GaBSb<sub>2</sub> in No. 156; PET-OMat-S (machine-learned potential); volume per atom: 24 A^3/atom